Zn₃BeTe₄ in Pmn2₁ by DD-r²SCANH with spin-orbit coupling => theoretical energy gap 2.62 eV
FeNiPt in Pnma by r2SCAN => theoretical energy gap 0.00 eV